r2SCAN predicts that Zn2GeSiN4 (I-4) has a density of 5.53 g/cm³, an energy above competing phases of 10 meV/atom and a cohesive energy of 4.45 eV/atom. r2SCAN gives Be₂Se₃Zn (R3m) an electronic permittivity by r2SCAN of 5.82.